Simulation summary

GGA-PBEsol predicts that randomly placed F atoms on Ru sites in Ru2Al3 [I4/mmm] (6.0 per 100 lattice sites, or 15% of the Ru sites) (remark: many defects may have changed form on relaxing; not fully relaxed) has a typical dNN(F–F) of 2.84 Å, a typical interatomic distance from fluorine to the closest ruthenium atom of 3.31 Å, a typical interatomic distance from fluorine to the closest aluminum atom of 1.87 Å, a typical dNN(Ru–Ru) of 3.02 Å, a typical interatomic distance from ruthenium to the closest aluminum atom of 2.47 Å and a typical dNN(Al–Al) of 2.68 Å.